DFT results

Calculations on Ta₂Se₃ (P2₁/m) with r²SCAN yield a formation energy of -0.85 eV/atom.